alpha-alumina (R3̄c), substitutional gold impurity at the aluminum site (Au_Al), charge -1, spin 1/2, about C1 symmetry, nucleus: O with 3 Al at 1.80 to 1.94 Å and 1 Au at 2.05 Å, 2.05 Å from the atom with the most spin by DD-PBE0 on HSE06 geometries => isotropic ¹⁷O hyperfine coupling a -50.8 MHz, axial ¹⁷O hyperfine coupling b (A∥ = a + 2b) -20.5 MHz, net spin on the atom (in its Voronoi cell) 0.111 electrons